Computed values

crystal & symmetry & system & theory & remark & result \\
\hline
Pd$_5$Te$_2$ & C2/m, monoclinic & - & GGA-PBEsol & - & lowest zone-center optical phonon frequency (negative if imaginary) 15.28 cm-1 \\
RaCoTeO$_6$ & P312, trigonal & neutral O interstitial (O$_\text{i}$), 27-atom supercell, elemental reference states & mBEEF & doubtful: it includes the strain energy of another functional's geometry & E$_f$ 2.23 eV \\